formula & symmetry & method & N(E) within ~0.2 eV of E$_{F}$ [states/eV per atom] \\
\hline
Ni$_{2}$P$_{2}$Sr & I4/mmm, #139 & PBEsol & 0.630 \\